First-principles data

[PBEsol] Ba2RuH6 (Fm-3m): hole mass (harmonic mean over directions) = 4.728 m_e, shear modulus (Hill average) = 21.15 GPa, Young's modulus (Hill average) = 54.89 GPa, elastic constant C11 = 83.54 GPa, elastic constant C12 = 25.99 GPa